DFT results

Crystal & Symmetry & Functional & Remark & Formation energy [eV/atom] \\
\hline
Ba2AuCuAs2 & P-6m2 & hybrid DFT (HSE06) & doubtful: it includes the strain energy of another functional's geometry & -0.97 \\